{"compound": "monoclinic HfO2", "space_group": "P21/c", "system": "Al on Hf's site next to Nb on Hf's site, charge -1, spin 1/2, about C1 symmetry, nucleus: O with 1 Nb at 2.02 Å and 2 Hf at 2.08 to 2.12 Å, 2.02 Å from the atom with the most spin", "method": "PBEsol on HSE06 geometries", "¹⁷O Fermi contact term [MHz]": 3.98, "anisotropic ¹⁷O hyperfine coupling constant b (A∥ = a + 2b) [MHz]": -3.45, "¹⁷O quadrupole coupling constant [MHz]": -1.22, "Voronoi spin population of the atom [electrons]": 0.029}
{"compound": "the aqueous reaction SiF3(CH2SiH3) + S(O)2(OH)(OOH) → SiF3(OCH2SiH3) + H2SO4", "system": "undissociated molecules at 1 mol/L in pure water, no explicit solvent", "method": "ωB97M-V/SMD//B3LYP-D4", "remark": "checked against only a few measurements", "Gibbs free energy of reaction at 25 °C [kJ mol⁻¹]": -312.5, "change in electronic energy on reaction [kJ mol⁻¹]": -316.9}
{"compound": "added Ag atom in a-HfO2", "system": "charge q = +1, average of all cells", "method": "DD-PBE0 on r2SCAN geometries", "remark": "not checked against measurements; a learned potential made the glass; a lower path may be missing; the glass settles at the lowest site, which raises the barrier", "energy barrier to migrate 10 Å from the most stable site [eV]": 2.78}
{"compound": "wz-ZnO with a cation-site Be concentration of 25%", "system": "film orientation (0001), biaxial strain -2%, one Zn36Be12O48 SQS, switching path: uniform, via layered hexagonal", "method": "r2SCAN+rVV10", "remark": "this method missed its lab check; real films switch at far lower fields", "theoretical intrinsic coercivity from the steepest slope of the polarization-reversal path, forward [MV/cm]": 39.8, "intrinsic coercive field for backward switching, from the steepest slope of the energy path [MV/cm]": 42.8}
{"compound": "Aurivillius-phase SrBi2Ta2O9", "space_group": "Cmc21", "system": "interstitial Au", "method": "G0W0 from r2SCAN + r2SCAN relaxation energies", "remark": "a lower state may be missing; spin-orbit coupling matters here, and is left out; less sure for a partly filled d or f shell; the host's gap is unsure; not converged with the cell's size; not checked against measurements", "(3+/+) CTL above the VBM [eV]": 1.59}
{"compound": "wurtzite aluminum nitride", "space_group": "P63mc", "system": "O(N)-Ti(Al) pair, charge 0, spin 1, about Cs symmetry, nucleus: Al with 3 N at 1.85 to 1.88 Å and 1 O at 1.86 Å, 3.18 Å from the atom with the most spin, mean of 2 alike", "method": "r2SCAN on HSE06 geometries", "²⁷Al CQ [MHz]": 9.25, "Voronoi spin population of the atom [electrons]": 0.007}
{"compound": "bare Cu(110) substrate", "system": "ordered monolayer of the thiol C4H10S (R-SH → RS* + ½ H2, R = butyl), molecular coverage 3.72 nm⁻², 1 per periodic cell", "method": "rev-vdW-DF2", "remark": "not checked against measurements; without the metal adatoms that real thiolates bind; a thicker slab binds a little more weakly", "monolayer formation energy per molecule from the uncoated substrate and the vapor (negative values favorable) [eV]": -1.68, "areal reaction energy ΔE/A (uncoated surface and gas as reference, ΔE < 0 favorable) [eV/nm²]": -6.2}
{"compound": "the first transition state in the aqueous cleavage of the Si-Si bond of SiF3-SiH2OH (a cluster model of silicon) by HF2⁻", "system": "3 further explicit waters, etchant at 1 mol/L, associative path; at this point: Si-F forms", "method": "ωB97M-V/SMD//B3LYP-D4", "Wiberg index of the scissile Si–Si bond to the leaving group": 0.88, "IAO charge on the central Si atom [e]": 1.60, "partial charge on the leaving silicon from intrinsic atomic orbital analysis [e]": 0.83, "forming-bond Si–F Wiberg index": 0.18}
{"compound": "clean Si(111) 2×2, adatom/rest-atom reconstructed", "system": "C atom (in CH3In; bonded to 3 H and In) of reacted InMe3 (split into CH3In (on Si) and 2 × CH3 (on Si)), surface coverage 0.65 nm⁻²", "method": "PBEsol ΔSCF on r2SCAN+rVV10 geometries", "remark": "its lab check passed, but had no case like this; the real surface's full reconstruction is left out; other products may be lower", "C 1s binding energy (referenced to the vacuum level of the adsorbate-free surface, calibrated to one measured line) [eV]": 288.23}
{"compound": "amorphous In-Ga-Zn oxide (In:Ga:Zn = 5:1:6)", "system": "O atom (bonded to 2 In and 1 Zn; to 3 In and 1 Zn without the defect; 3.26 Å from the defect) at an O vacancy holding one H (charge +1; as H on metal; the missing O was bonded to 3 In; nearest metals In at 2.1 Å, In at 2.3 Å, In at 2.5 Å, Zn at 3.4 Å and In at 3.5 Å)", "method": "r2SCAN meta-GGA", "remark": "such values missed their lab check; a learned potential made the glass", "¹⁷O quadrupole coupling constant (C_Q) [MHz]": 0.94, "electric field gradient asymmetry parameter": 0.82}
{"compound": "hydroxylated α-cristobalite SiO2(101) with 4.9 single silanols per nm²", "system": "reaction O-AlMeCl* + OH → O-AlCl(OH)* + Me (ligand's substitution by a radical; following O-H* + AlMe2Cl → O-AlMeCl* + CH4; the grafted Al is bonded to one O and one OH of the surface), periodic surface cell, 1.63 nm²", "method": "transition-state theory on ωB97M-V//r2SCAN+rVV10", "remark": "not checked against measurements; a barrierless path may exist; the saddle may be that of another motion; the surface has already gained unpaired spins", "log10 of the rate constant in s⁻¹ from the adsorbed state at 100 °C": 8.3, "log10 of the rate constant in s⁻¹ from the adsorbed state at 200 °C": 8.9, "log10 of the rate constant in s⁻¹ from the adsorbed state at 300 °C": 9.3, "log10 of the rate constant in s⁻¹ from the adsorbed state at 400 °C": 9.5}
{"compound": "Ti3SiC2 (titanium silicon carbide)", "space_group": "P63/mmc", "system": "Bi(Si) center", "method": "r2SCAN meta-GGA", "Bi Bader charge [e]": -0.78, "μ(Bi) [μ_B]": 0, "V_rel [Å³]": 10.2, "minimum Bi-Ti distance [Å]": 2.77, "minimum Bi-Si distance [Å]": 3.20}
{"compound": "rock salt GaN with Mg on 8.33% of the cation sites and Ta on 4.17% of the cation sites", "system": "stress-free, one quasi-random Ga42Mg4Ta2N48 cell", "method": "DFT (PBEsol)", "remark": "the same calculation in r2SCAN+rVV10 missed its lab check", "relative energy with respect to the wurtzite phase [meV per formula unit]": 681.6}
{"compound": "an extra O atom in amorphous Ru50Zr50", "system": "in one cell, at the highest saddle of the easiest endless path, with nearby atoms Zr 2.07, Ru 2.11, Zr 2.19, Ru 2.34 Å away", "method": "r2SCAN meta-GGA", "remark": "a learned potential made the glass", "q_Bader(O) [e]": -1.28, "approximate partial molar volume of oxygen (per atom) [Å³]": 7.6, "displacement of the most displaced host atom (Ru) [Å]": 0.81}
{"compound": "α-alumina", "system": "Ga(Al)-V(O) pair, lowest-energy configuration for each charge state", "method": "HSE06 hybrid DFT", "remark": "the supercell may bias an open shell's anisotropy; not checked against measurements", "lowest diagonal component of the elastic dipole tensor in its principal axes, for charge state -1 and a Fermi level at the valence band edge (positive if it swells the crystal) [eV]": 4.5, "middle eigenvalue of the elastic dipole tensor, charge state -1, EF at the valence band maximum (positive for lattice expansion) [eV]": 7.3, "largest principal value of the elastic dipole tensor in charge state -1 with the Fermi level at the VBM (positive for lattice expansion) [eV]": 18.4}
{"compound": "La2Hf2O7 in the amorphous state", "system": "reaction La-O + HF → La-F + H-O of one molecule with one La-O bond, one bond selected for low product energy, r = 2.28 Å, CN(attacked La) = 7 O, CN(leaving O) = 3 La, angles to the bond at the leaving atom 91° and 147°", "method": "PBE0-D3(BJ) on r2SCAN+rVV10 geometries", "remark": "a learned potential made the glass; the molecule falls apart with no barrier", "calculated Eg (supercell, Γ, product state) [eV]": 6.09}
{"compound": "layered hexagonal AlN alloyed with Ca and Ge (16.7% and 16.7% of the cation sublattice, respectively), flat layers imposed", "system": "fully relaxed, single Al32Ca8Ge8N48 SQS", "method": "r2SCAN meta-GGA", "remark": "not checked against measurements", "cell length a [Å]": 3.404, "c-axis lattice constant [Å]": 4.352}
{"compound": "baddeleyite (zirconia)", "system": "C(O)-Ge(Zr) pair, charge -1, spin 1/2, on the O site with 4 Zr at a mean 2.21 Å, about C1 symmetry, nucleus: O with 3 Zr at 2.04 to 2.15 Å, 2.71 Å from the atom with the most spin", "method": "HSE06 hybrid DFT", "remark": "this charge is never the stable one", "¹⁷O Fermi contact term [MHz]": -7.70, "anisotropic ¹⁷O hyperfine coupling constant b (A∥ = a + 2b) [MHz]": -2.61, "¹⁷O quadrupole coupling constant [MHz]": -1.08, "asymmetry parameter η": 0.51, "Voronoi spin population of the atom [electrons]": 0.017, "s-orbital spin population in the atom's PAW sphere [electrons]": 0.001}
{"compound": "free-standing (001) slab of monoclinic (P21/c) Hf0.5Zr0.5O2 with 6 cation layers", "system": "Hf and Zr in alternate planes, 2×1 cell, bare, doped with 1 Si for Hf per 53 Å² cell, dopants in the second cation layer at the face with the lower vacuum level before doping", "method": "r2SCAN on r2SCAN+rVV10 geometries", "remark": "the same calculation in r2SCAN+rVV10 missed its lab check", "E_seg(Si) relative to a mid-film site (negative means segregation is preferred) [eV per Si]": 0.031}
{"compound": "hexagonal La2O3", "space_group": "P-3m1", "system": "Hf on La's site next to Zr on La's site, in its lowest form at each charge", "method": "HSE06 hybrid DFT", "remark": "the supercell may bias an open shell's anisotropy; not checked against measurements", "lowest diagonal component of the elastic dipole tensor in its principal axes, for charge state -1 and a Fermi level at the valence band edge (positive if it swells the crystal) [eV]": -14.6, "middle eigenvalue of the elastic dipole tensor, charge state -1, EF at the valence band maximum (positive for lattice expansion) [eV]": -3.9, "largest principal value of the elastic dipole tensor in charge state -1 with the Fermi level at the VBM (positive for lattice expansion) [eV]": -2.5}
{"compound": "reaction SiH2Cl2* → SiHCl2* + H* on Si-terminated NiSi2(111) precovered with 5.2 CH2CHCH2 per nm²", "system": "cell cross-section 1.15 nm^2", "method": "harmonic transition-state theory on r2SCAN+rVV10//rev-vdW-DF2", "remark": "the same calculation in rev-vdW-DF2 missed its lab check on clean surfaces' barriers; the layer has a lower arrangement that the search missed; the barrier may be too high, as the path starts above the reactants' lowest state; the surface itself rearranges; the layer rearranges into a higher form than its reference, and a lower one may exist; the search may have missed a lower arrangement of the layer", "log10(sr) at 300 °C, with sr the reactive sticking coefficient without blocking by the layer": -15.7}
{"compound": "C replacing Si at the Ru(0001)/C54 TiSi2(001) coincidence interface", "system": "substituting on the most open Si site, one solute atom per 0.79 nm², matched at 1:3 surface cells, rotated by 29.9°, Ru strained by 2% and 1.4%, with a the shortest axis and c the longest", "method": "r2SCAN meta-GGA", "remark": "not checked against measurements; an idealized interface, with no sites tried inside the Ru", "segregation energy from its most stable form, off the lattice sites beside an empty Si site, in bulk TiSi2 (negative if bound) [eV]": -0.38}
{"compound": "amorphous In-Ga oxide (In:Ga = 1:1)", "system": "H atom (neighbours Ga at 1.70 Å (which has 2 O), In at 2.14 Å (5 O); nearest O at 2.39 and 2.70 Å) at an O vacancy holding one H (charge -1; as H on metal; the missing O was bonded to 3 In and 1 Ga; nearest metals Ga at 1.5 Å, In at 2.4 Å, In at 2.4 Å, In at 2.5 Å and Ga at 3.6 Å)", "method": "HSE06 on r2SCAN geometries", "remark": "such values missed their lab check, which had only other elements; a learned potential made the glass; it may ionize in a larger cell; metals trap two of the electrons, and in HSE06 such forms are almost never as stable as charge +1", "²H C_Q [MHz]": 0.057, "electric field gradient asymmetry parameter": 0.10}
{"compound": "isolated Cu adatom on Al(111) with 25% Ir in the top layer", "method": "r2SCAN+rVV10", "remark": "a lower site may have been missed; the added element's arrangement is assumed", "shortest distance to an Al atom at the transition state of the lowest-barrier hop [Å]": 2.32, "height above the topmost atom of the clean surface at the saddle point of the lowest-barrier hop [Å]": 1.56, "abs(ms) of the adatom from Hirshfeld partitioning, saddle point of the lowest-barrier hop [μ_B]": 0.00}